Relaxed structures from a DFT study of these cases:
- an O vacancy with added NH near the interface of amorphous HfO2 on amorphous Al2O3
- an O vacancy near the interface of amorphous HfO2 on amorphous Al2O3

They can include metastable forms and reference structures, such as a clean host or a free molecule. Learned potentials proposed many of the starting structures, and made any amorphous part.

A periodic cell (Al52HHf40NO157, charge -2), relaxed in r2SCAN:
251
Lattice="11 0 0 0 11 0 0 0 23.3476" pbc="T T T"
Al 3.325 7.161 0.013
O 0.76 4.526 0.147
Hf 0.063 6.574 0.223
Hf 1.198 9.502 0.36
O 2.414 0.177 0.548
Hf 4.705 2.321 0.466
O 9.672 3.098 0.509
O 3.771 5.453 0.525
O 7.155 7.283 0.637
Hf 8.18 1.846 0.791
Hf 4.528 9.994 0.956
O 10.094 8.275 1.133
Hf 8.092 8.974 1.053
O 1.759 7.596 1.168
O 4.438 7.832 1.325
O 8.618 0.004 1.48
O 7.481 4.988 1.583
O 0.989 1.957 1.686
O 6.335 9.846 1.769
Hf 5.347 5.846 1.889
O 4.407 1.186 2.033
O 5.071 3.786 1.987
O 10.212 5.7 2.027
Hf 0.074 3.799 2.157
O 0.913 9.813 2.385
O 7.057 1.771 2.616
O 3.458 9.964 2.631
Hf 2.354 0.75 2.778
O 1.641 4.431 3.053
Hf 2.886 8.046 3.087
Hf 10.653 8.283 3.161
O 8.442 9.025 3.154
Hf 8.414 5.279 3.327
O 3.889 6.322 3.338
Hf 7.392 10.898 3.364
O 9.546 3.506 3.529
O 6.601 6.494 3.487
Hf 5.28 2.661 3.705
O 1.2 7.156 3.736
O 3.451 1.884 4.149
O 9.391 6.958 4.223
O 7.095 3.999 4.332
O 1.228 0.881 4.431
O 8.947 0.575 4.5
O 4.486 4.274 4.639
Hf 2.552 5.224 4.63
O 6.357 9.786 4.729
Hf 7.416 7.962 4.755
O 3.186 8.639 4.946
O 10.762 9.153 4.973
Hf 8.36 2.533 5.073
O 6.442 1.621 5.195
Hf 10.755 0.117 5.488
O 1.866 3.568 5.579
Hf 5.635 5.592 5.73
O 7.659 6.096 5.824
O 5.695 7.64 5.865
O 4.193 0.331 6.054
O 9.984 5.117 6.146
O 1.266 6.074 6.115
Hf 10.471 7.207 6.136
Hf 4.574 9.342 6.11
Hf 2.64 1.691 6.152
O 10.229 2.088 6.215
O 8.549 8.637 6.238
O 3.733 5.969 6.448
O 1.399 0.061 6.826
O 8.034 3.2 6.924
Hf 0.6 4.187 7.039
O 4.283 2.886 7.062
Hf 5.597 1.331 7.31
O 0.858 8.209 7.391
O 9.877 10.645 7.401
Hf 8.334 5.125 7.502
O 6.176 5.015 7.588
Hf 7.886 9.894 7.595
O 7.699 0.889 7.658
O 5.853 10.18 7.713
O 1.554 2.5 7.829
Hf 2.539 6.967 7.772
O 9.509 6.936 7.888
O 3.632 8.761 7.908
Hf 9.427 1.823 8.125
O 10.005 3.831 8.401
Hf 0.653 9.972 8.372
O 3.773 0.806 8.525
O 1.411 5.354 8.504
Hf 4.772 4.117 8.819
O 5.87 2.412 9.077
O 4.028 6.038 9.207
O 10.978 0.853 9.324
O 8.345 9.291 9.371
Hf 2.201 1.696 9.596
O 8.306 5.488 9.572
Hf 4.284 10.092 9.563
O 2.085 10.366 9.759
O 2.984 3.617 9.865
Hf 9.398 7.421 9.856
O 5.719 8.518 10.027
O 10.905 8.821 9.976
O 2.132 7.332 10.056
O 8.943 2.22 10.16
O 5.902 0.054 10.493
Hf 9.483 4.145 10.482
Hf 1.817 5.309 10.491
O 0.478 3.682 10.688
O 5.536 4.211 10.813
Hf 4.448 7.194 10.829
O 10.616 6.107 10.857
O 3.712 1.259 11.077
Hf 7.202 9.652 11.099
Hf 5.55 2.126 11.152
Hf 10.253 0.801 11.284
O 3.586 9.002 11.256
O 8.162 7.728 11.376
Hf 1.48 8.949 11.416
O 1.33 1.448 11.486
O 8.459 0.066 11.93
O 3.227 5.838 12.023
H 8.206 5.199 12.19
O 5.846 6.496 12.187
O 10.954 10.174 12.218
Al 0.792 3.054 12.341
N 9.029 4.664 12.498
Al 2.806 1.16 12.646
Al 5.177 4.767 12.622
O 6.768 1.831 12.692
O 0.956 7.376 12.694
O 10.346 2.116 12.809
Al 10.418 6.128 12.753
O 0.777 4.821 13.003
Al 7.316 7.325 12.958
O 6.752 9.085 12.982
O 2.158 10.395 13.128
O 2.177 2.78 13.407
O 4.285 0.532 13.537
Al 2.396 6.606 13.5
Al 8.146 0.947 13.561
O 8.965 6.952 13.747
O 6.611 4.441 13.905
O 3.442 8.031 13.91
Al 0.377 10.483 13.992
Al 5.591 1.578 14.079
Al 8.305 4.122 14.144
Al 3.57 9.937 14.207
O 4.478 5.562 14.342
O 9.582 0.118 14.45
O 8.552 2.449 14.541
O 6.83 0.303 14.634
Al 1.573 4.045 14.656
O 6.622 7.331 14.75
Al 6.733 9.522 14.725
O 0.866 1.029 14.902
Al 10.271 1.969 14.942
Al 4.786 7.311 14.884
O 0.451 9.112 14.993
O 2.016 5.785 15.055
O 10.849 3.762 15.234
Al 5.416 4.346 15.211
O 5.031 9.35 15.263
O 5.291 2.577 15.577
Al 8.368 7.239 15.576
O 8.491 5.044 15.736
O 8.215 9.111 15.655
O 3.152 10.841 15.732
Al 2.202 1.301 16.016
O 2.401 3.147 15.987
Al 9.213 10.556 16.233
O 10.039 6.948 16.25
Al 10.305 5.099 16.411
Al 0.12 8.341 16.458
O 9.913 1.356 16.588
O 4.23 7.092 16.567
Al 2.388 6.198 16.803
O 5.845 4.85 16.899
Al 4.345 10.2 16.943
O 1.645 7.787 17.23
Al 5.615 2.228 17.316
O 0.826 5.345 17.309
Al 7.643 4.84 17.356
O 7.429 6.931 17.358
O 10.381 9.74 17.399
O 7.291 2.892 17.523
O 8.017 0.099 17.555
O 5.386 0.532 17.624
Al 8.637 1.765 17.635
Al 5.649 7.431 17.611
O 2.542 1.505 17.731
Al 2.529 3.339 17.776
O 5.554 9.15 17.813
O 9.615 4.431 17.978
O 3.217 5.074 17.961
O 2.981 10.011 18.166
O 4.462 3.068 18.473
Al 4.93 4.892 18.482
Al 6.722 10.344 18.511
Al 2.115 8.62 18.68
O 1.171 3.462 18.972
Al 0.203 4.975 18.997
O 7.62 5.158 19.146
O 5.331 6.553 19.097
Al 10.66 10.367 19.071
Al 2.71 0.462 19.218
O 9.231 2.088 19.236
Al 7.983 7.039 19.211
O 7.56 8.931 19.367
O 0.87 0.572 19.502
O 9.675 7.006 19.52
Al 8.811 3.876 19.621
O 0.639 8.986 19.579
O 1.093 6.242 19.94
O 3.031 7.917 19.976
O 6.711 0.421 20.096
Al 0.987 2.215 20.197
O 2.746 1.932 20.308
O 5.325 4.448 20.295
O 9.465 10.751 20.323
Al 3.955 3.181 20.392
Al 10.998 7.578 20.424
Al 8.267 1.277 20.522
O 3.808 10.618 20.508
O 10.266 4.279 20.569
Al 2.675 6.292 20.761
O 7.812 3.038 20.863
Al 5.756 6.127 20.932
O 7.244 7.083 20.951
O 2.958 4.513 21.122
Al 7.255 8.825 21.103
Al 3.999 8.876 21.145
Al 5.29 0.32 21.255
O 5.065 2.255 21.434
Al 6.373 3.518 21.639
O 5.668 9.404 21.579
O 4.343 6.97 21.701
O 0.481 2.406 21.91
O 0.103 8.109 22.144
Al 9.589 10.618 22.066
O 8.529 1.013 22.293
Al 10.389 3.885 22.345
O 6.442 5.141 22.369
O 1.954 6.355 22.418
O 8.399 9.333 22.39
O 9.452 5.569 22.738
O 3.128 8.975 22.784
Al 2.513 4.572 22.898
O 0.094 10.95 22.882
O 5.161 0.429 23.042
O 2.832 2.813 23.249
Al 1.355 1.563 23.293
O 6.628 2.755 23.304
Al 7.785 5.758 23.335

A periodic cell (Al52HHf40NO157, charge -1, net moment 1 μB), relaxed in r2SCAN:
251
Lattice="11 0 0 0 11 0 0 0 23.3476" pbc="T T T"
Al 7.757 5.727 0.014
Al 3.294 7.144 0.056
O 0.73 4.504 0.168
Hf 0.026 6.555 0.243
Hf 1.161 9.495 0.364
O 2.382 0.163 0.545
Hf 4.675 2.259 0.457
O 9.637 3.082 0.524
O 3.731 5.434 0.555
O 7.114 7.262 0.628
Hf 8.147 1.823 0.769
Hf 8.049 8.957 1.028
Hf 4.486 9.972 1.007
O 10.039 8.252 1.121
O 1.687 7.592 1.238
O 4.396 7.8 1.374
O 8.578 10.984 1.448
O 7.441 4.983 1.616
O 0.953 1.948 1.681
O 6.303 9.814 1.776
Hf 5.327 5.798 1.89
O 4.387 1.102 2.025
O 5.032 3.728 1.967
O 10.178 5.663 2.031
Hf 0.039 3.78 2.176
O 0.822 9.886 2.358
O 7.028 1.754 2.582
O 3.375 9.911 2.673
Hf 2.305 0.722 2.764
O 1.606 4.415 3.091
Hf 10.611 8.337 3.134
O 8.434 9.043 3.134
Hf 2.856 7.987 3.158
Hf 7.366 10.894 3.348
Hf 8.41 5.289 3.375
O 3.866 6.275 3.383
O 6.545 6.47 3.492
O 9.517 3.505 3.562
Hf 5.274 2.608 3.683
O 1.121 7.197 3.85
O 3.429 1.857 4.124
O 9.405 7 4.174
O 7.032 3.957 4.315
O 1.22 0.876 4.431
O 8.945 0.556 4.464
O 4.476 4.226 4.595
Hf 2.579 5.101 4.658
Hf 7.453 7.968 4.723
O 6.297 9.748 4.659
O 3.222 8.522 5.023
O 10.747 9.166 4.979
Hf 8.354 2.499 5.058
O 6.453 1.552 5.157
Hf 10.728 0.13 5.489
O 1.806 3.533 5.638
Hf 5.744 5.562 5.552
O 7.787 6.005 5.612
O 5.728 7.566 5.855
O 4.162 0.29 6.088
Hf 2.615 1.652 6.102
O 10.207 5.196 6.129
Hf 10.742 7.243 6.067
Hf 4.654 9.333 6.074
O 10.225 2.037 6.232
O 1.499 6.098 6.21
O 8.45 8.664 6.233
O 3.888 5.625 6.677
O 1.399 0.108 6.824
O 8.132 3.279 6.849
O 4.295 2.818 6.868
Hf 0.712 4.247 7.224
Hf 5.632 1.315 7.319
O 6.354 5.03 7.412
Hf 8.492 5.204 7.389
O 1.016 8.26 7.389
O 9.913 10.571 7.356
O 7.744 0.951 7.616
Hf 7.94 9.95 7.591
O 5.913 10.191 7.656
Hf 2.687 6.981 7.838
O 9.648 7.027 7.807
O 1.703 2.539 7.94
O 3.747 8.783 7.932
Hf 9.428 1.965 8.141
Hf 4.708 4.253 8.281
O 10.032 3.917 8.406
Hf 0.659 10.032 8.36
O 3.963 0.902 8.648
O 1.571 5.404 8.659
O 6.035 2.681 8.872
O 4.261 6.094 9.206
O 10.786 0.855 9.338
O 8.171 5.703 9.411
O 8.353 9.351 9.391
Hf 4.283 10.115 9.541
O 2.096 10.469 9.737
Hf 2.373 1.937 9.771
Hf 9.366 7.492 9.778
O 3.837 3.358 9.908
O 10.948 8.802 9.931
O 2.252 7.458 9.981
O 5.715 8.614 10.104
O 8.832 2.363 10.2
O 5.957 0.194 10.361
O 1.262 3.661 10.597
Hf 8.396 4.228 10.719
Hf 1.47 5.673 10.733
Hf 4.394 7.241 10.828
Hf 5.457 2.21 10.867
O 10.455 6.128 10.87
Hf 7.183 9.726 11.074
O 6.511 4.076 11.219
Hf 10.188 0.927 11.278
O 3.721 1.228 11.297
O 3.581 9.094 11.285
O 8.171 7.81 11.367
Hf 1.482 9.098 11.367
O 1.284 1.401 11.527
O 8.375 0.211 11.92
O 3.129 5.978 11.994
Al 0.874 3.14 12.241
O 5.864 6.527 12.161
O 10.867 10.231 12.158
H 4.513 3.539 12.443
O 0.938 7.378 12.534
O 6.4 1.763 12.741
O 10.343 2.347 12.73
N 9.037 4.725 12.65
Al 5.492 4.84 12.677
Al 10.321 6.152 12.741
Al 2.671 1.115 12.751
O 0.747 4.91 12.878
Al 7.319 7.399 12.912
O 6.744 9.143 12.976
O 2.069 10.328 13.135
O 2.171 2.837 13.41
Al 7.974 0.952 13.529
Al 2.321 6.623 13.49
O 8.909 6.94 13.73
O 4.048 0.585 13.799
Al 0.258 10.448 13.942
O 6.583 4.349 14.017
O 3.36 8.01 13.964
Al 5.505 1.397 14.219
Al 8.29 4.122 14.227
O 4.506 5.537 14.318
Al 3.43 9.878 14.29
O 9.512 0.131 14.389
O 8.484 2.422 14.454
O 6.789 0.251 14.711
Al 1.532 4.008 14.68
O 6.578 7.366 14.728
Al 6.678 9.458 14.748
O 0.822 1.015 14.815
Al 10.218 1.969 14.85
Al 4.734 7.294 14.891
O 0.338 9.058 14.925
O 1.984 5.749 15.034
O 10.78 3.789 15.186
Al 5.371 4.359 15.299
O 4.962 9.345 15.27
O 5.186 2.582 15.564
Al 8.306 7.229 15.621
O 8.186 9.091 15.656
O 8.436 5.055 15.769
O 2.941 10.662 15.837
Al 2.102 1.216 16.04
O 2.302 3.077 16.006
O 9.993 6.944 16.244
Al 9.167 10.564 16.198
Al 10.259 5.1 16.421
Al 0.078 8.343 16.439
O 9.855 1.377 16.515
O 4.196 7.057 16.57
Al 2.335 6.176 16.804
O 5.806 4.839 16.95
Al 4.261 10.149 16.986
O 1.611 7.786 17.211
Al 5.552 2.204 17.318
O 0.771 5.349 17.313
Al 7.608 4.806 17.391
O 7.379 6.914 17.364
O 10.364 9.765 17.36
O 7.99 0.088 17.539
O 7.238 2.863 17.479
O 5.333 0.501 17.565
Al 8.604 1.758 17.611
Al 5.597 7.4 17.639
O 2.495 1.45 17.745
Al 2.482 3.284 17.79
O 5.513 9.121 17.823
O 3.17 5.027 17.927
O 9.557 4.407 17.97
O 2.952 9.969 18.252
O 4.413 3.035 18.483
Al 4.865 4.864 18.515
Al 6.699 10.315 18.494
Al 2.056 8.581 18.703
O 1.11 3.444 18.96
Al 0.152 4.971 19.011
O 5.26 6.526 19.117
Al 10.61 10.35 19.059
O 9.187 2.071 19.216
O 7.575 5.132 19.162
Al 7.959 7.01 19.217
Al 2.651 0.432 19.265
O 7.555 8.903 19.344
O 0.811 0.554 19.518
O 9.657 6.924 19.503
Al 8.771 3.851 19.636
O 0.559 8.95 19.56
O 1.065 6.216 19.959
O 2.967 7.899 20.015
O 6.658 0.396 20.066
Al 0.921 2.208 20.201
O 2.682 1.928 20.312
O 5.269 4.423 20.313
O 9.409 10.73 20.303
Al 3.899 3.158 20.429
Al 10.951 7.544 20.434
Al 8.217 1.25 20.501
O 10.227 4.246 20.576
O 3.735 10.612 20.567
O 7.75 3.004 20.84
Al 2.634 6.28 20.808
O 7.205 7.065 20.933
Al 5.716 6.109 20.952
O 2.909 4.499 21.149
Al 7.224 8.806 21.08
Al 3.949 8.86 21.171
Al 5.253 0.281 21.259
O 5.018 2.221 21.447
O 5.633 9.376 21.528
Al 6.33 3.494 21.644
O 4.304 6.948 21.727
O 0.441 2.394 21.92
Al 9.553 10.603 22.049
O 0.066 8.08 22.145
O 8.496 1 22.269
Al 10.358 3.869 22.364
O 6.42 5.119 22.372
O 8.361 9.317 22.369
O 1.918 6.347 22.464
O 9.421 5.545 22.746
O 3.1 8.946 22.825
Al 2.48 4.55 22.931
O 0.065 10.929 22.856
O 5.147 0.369 23.048
Al 1.322 1.55 23.291
O 6.589 2.732 23.296
O 2.806 2.788 23.257

A periodic cell (Al52HHf40NO157, charge +1, net moment 1 μB), relaxed in r2SCAN:
251
Lattice="11 0 0 0 11 0 0 0 23.3476" pbc="T T T"
Al 7.764 5.74 0.014
Al 3.291 7.16 0.043
O 0.724 4.519 0.154
Hf 0.032 6.568 0.221
Hf 4.667 2.291 0.45
Hf 1.167 9.5 0.353
O 9.64 3.099 0.523
O 2.39 0.174 0.555
O 3.735 5.45 0.551
O 7.098 7.257 0.666
Hf 8.155 1.837 0.793
Hf 8.056 8.952 1.042
Hf 4.497 9.992 0.983
O 10.052 8.261 1.119
O 1.7 7.6 1.22
O 4.397 7.824 1.355
O 8.576 10.986 1.486
O 7.468 4.978 1.615
O 0.942 1.942 1.676
Hf 5.358 5.827 1.849
O 6.309 9.822 1.772
O 4.406 1.133 2.018
O 5.053 3.754 1.971
O 10.189 5.691 2.042
Hf 0.035 3.778 2.132
O 0.86 9.852 2.376
Hf 2.318 0.719 2.736
O 7.069 1.77 2.655
O 3.418 9.932 2.678
O 1.646 4.411 2.991
Hf 2.877 8.008 3.109
Hf 10.648 8.281 3.114
O 8.441 9.016 3.143
Hf 7.376 10.872 3.333
Hf 8.423 5.284 3.358
O 3.903 6.298 3.354
O 9.524 3.497 3.538
O 6.572 6.461 3.507
Hf 5.278 2.624 3.667
O 1.169 7.148 3.786
O 3.447 1.836 4.107
O 9.419 6.985 4.209
O 7.052 3.972 4.347
O 1.227 0.85 4.423
O 8.933 0.531 4.498
Hf 2.576 5.131 4.532
O 4.477 4.238 4.587
Hf 7.463 7.961 4.735
O 6.298 9.735 4.662
Hf 8.365 2.493 5.03
O 3.209 8.496 5.014
O 10.771 9.122 4.977
O 6.437 1.581 5.221
Hf 10.738 0.083 5.457
O 1.853 3.511 5.515
Hf 5.742 5.554 5.56
O 7.771 6.033 5.681
O 5.73 7.557 5.861
Hf 2.603 1.611 6.031
Hf 4.654 9.302 6.023
O 4.179 0.273 6.074
O 10.144 5.139 6.096
O 1.46 6.06 6.11
Hf 10.668 7.2 6.057
O 10.272 2.042 6.171
O 8.482 8.69 6.24
O 3.89 5.635 6.7
O 1.419 0.022 6.801
O 4.279 2.797 6.858
O 8.154 3.204 6.878
Hf 0.713 4.184 7.019
Hf 5.631 1.297 7.246
Hf 8.454 5.149 7.399
O 1.002 8.202 7.366
O 9.905 10.645 7.404
O 6.329 5 7.453
Hf 7.926 9.906 7.638
O 7.712 0.908 7.692
Hf 2.65 6.955 7.74
O 5.89 10.163 7.666
O 1.645 2.478 7.811
O 9.63 6.992 7.808
O 3.768 8.69 7.909
Hf 9.477 1.817 8.069
O 10.107 3.833 8.338
Hf 4.672 4.185 8.284
Hf 0.687 9.963 8.344
O 1.498 5.378 8.511
O 3.926 0.838 8.604
O 5.872 2.658 8.959
O 0.056 0.843 9.311
O 4.106 5.934 9.318
O 8.449 9.319 9.415
Hf 4.38 10.04 9.449
O 8.414 5.53 9.468
Hf 2.274 1.661 9.574
O 3.2 3.553 9.712
O 2.172 10.37 9.705
Hf 9.45 7.434 9.819
O 5.834 8.508 10.016
O 0.037 8.739 9.951
O 9.057 2.263 10.097
O 2.313 7.306 10.114
Hf 9.666 4.216 10.337
O 5.99 0.056 10.377
Hf 2.197 5.202 10.385
O 0.704 3.766 10.648
Hf 4.511 7.274 10.819
Hf 5.591 2.104 10.945
O 10.508 6.091 10.967
Hf 7.292 9.686 11.119
O 3.772 1.388 11.191
O 3.686 9.079 11.236
Hf 10.283 0.866 11.254
O 8.302 7.818 11.422
Hf 1.567 8.995 11.386
O 1.375 1.465 11.479
O 5.318 3.959 11.528
H 7.481 4.146 11.826
O 8.438 0.219 11.904
N 8.464 4.194 12.135
O 3.382 5.856 12.129
O 5.944 6.628 12.184
O 10.97 10.197 12.157
Al 0.873 3.102 12.309
Al 2.785 1.168 12.686
O 6.532 1.826 12.747
O 10.393 2.221 12.742
Al 10.676 6.246 12.74
O 1.085 7.411 12.716
Al 5.197 5.136 12.798
Al 7.464 7.298 12.945
O 6.902 9.1 13.017
O 0.693 4.795 13.051
O 2.177 10.397 13.112
O 2.288 2.884 13.362
Al 8.11 1.081 13.517
O 8.995 6.284 13.49
Al 2.518 6.659 13.566
O 4.216 0.626 13.681
O 6.505 4.482 13.964
O 3.509 8.091 13.951
Al 0.33 10.526 13.951
Al 8.273 4.367 14.068
Al 5.623 1.464 14.243
Al 3.559 9.964 14.255
O 9.558 0.211 14.395
O 8.539 2.618 14.417
O 4.477 5.649 14.434
O 6.914 0.336 14.703
Al 1.524 4.073 14.685
Al 6.803 9.559 14.732
O 0.858 1.087 14.839
O 6.732 7.315 14.757
Al 10.225 2.053 14.903
O 0.353 9.136 14.932
Al 4.856 7.446 14.982
O 2.005 5.809 15.059
O 10.802 3.814 15.259
Al 5.431 4.438 15.348
O 5.102 9.382 15.268
O 5.237 2.648 15.56
O 8.24 9.133 15.69
O 8.385 5.11 15.808
O 3.084 10.783 15.783
Al 8.202 7.295 15.924
Al 2.155 1.289 16.032
O 2.349 3.144 15.989
O 9.953 7.004 16.223
Al 9.208 10.626 16.22
Al 10.224 5.133 16.424
Al 0.075 8.393 16.432
O 9.841 1.416 16.535
O 4.248 7.166 16.62
Al 2.303 6.219 16.826
O 5.839 4.873 17.002
Al 4.286 10.239 17.033
O 1.607 7.836 17.203
Al 5.546 2.264 17.335
O 0.735 5.416 17.317
Al 7.637 4.708 17.427
O 10.384 9.806 17.373
O 7.241 2.865 17.517
O 7.323 7.055 17.486
O 8.017 0.101 17.581
O 5.361 0.572 17.58
O 2.517 1.504 17.738
Al 8.611 1.771 17.661
Al 2.5 3.337 17.787
Al 5.558 7.503 17.77
O 3.176 5.089 17.92
O 5.487 9.216 17.923
O 9.548 4.407 17.974
O 2.921 10.031 18.218
O 4.405 3.093 18.492
Al 4.867 4.915 18.541
Al 6.729 10.361 18.56
Al 2.054 8.63 18.698
O 1.125 3.491 18.949
Al 0.159 5.012 19.014
Al 10.617 10.391 19.075
O 7.59 5.154 19.174
O 5.234 6.559 19.19
Al 2.647 0.481 19.262
O 9.192 2.107 19.257
Al 7.955 7.027 19.284
O 7.55 8.933 19.415
O 0.814 0.604 19.505
O 9.659 6.947 19.516
O 0.566 8.992 19.572
Al 8.791 3.886 19.676
O 1.077 6.262 19.946
O 2.979 7.943 20.001
O 6.673 0.449 20.101
Al 0.924 2.255 20.193
O 2.685 1.964 20.318
O 5.301 4.439 20.331
O 9.422 10.765 20.327
Al 3.909 3.188 20.436
Al 10.96 7.58 20.431
Al 8.238 1.283 20.549
O 3.751 10.645 20.547
O 10.26 4.29 20.577
Al 2.641 6.317 20.796
O 7.802 3.052 20.917
Al 5.699 6.123 21
O 7.202 7.068 20.992
O 2.924 4.535 21.139
Al 7.21 8.816 21.136
Al 3.945 8.899 21.168
Al 5.255 0.318 21.266
O 5.024 2.253 21.462
O 5.624 9.405 21.572
Al 6.341 3.514 21.67
O 4.29 6.981 21.74
O 0.43 2.41 21.912
O 0.074 8.112 22.147
Al 9.564 10.61 22.066
O 8.501 1 22.311
Al 10.357 3.881 22.355
O 6.385 5.133 22.43
O 8.372 9.322 22.398
O 1.913 6.361 22.453
O 9.419 5.562 22.744
O 3.087 8.973 22.817
Al 2.481 4.569 22.92
O 0.075 10.953 22.871
O 5.142 0.405 23.049
O 2.793 2.805 23.25
Al 1.313 1.554 23.279
O 6.598 2.735 23.324
